Calculated properties

[DFT-PBE] In2SbAs (P-4m2): frequency of the lowest Γ-point optical mode (negative values denote imaginary frequencies) = 43.59 cm^-1
[PET-OMat-S (machine-learned potential)] IrCuAl6 (P-6m2): frequency of the lowest Γ-point optical mode (negative values denote imaginary frequencies) = -114.3 cm^-1